First-principles data

beta-Si3N4 in P6_3/m, pressurized to 9 GPa
functional: DD-RSH-CAM
calculated VBM–CBM gap: 7.1 eV
experimental value: Si3N4 (amorphous) at ambient pressure: band gap = 5.0 eV (stoichiometric)

Ca2SbI in R-3m
functional: PBEsol
lowest Γ-point phonon frequency excluding acoustic modes (imaginary reported as negative): 51.88 1/cm
average high-frequency dielectric constant: 7.255
polarization-averaged long-wavelength refractive index: 2.693